First-principles data

When a (012) slab of NaTlBr4 in P2_1/c, #14 is calculated with r2SCAN+rVV10, the surface energy per unit area is 0.15 J m-2.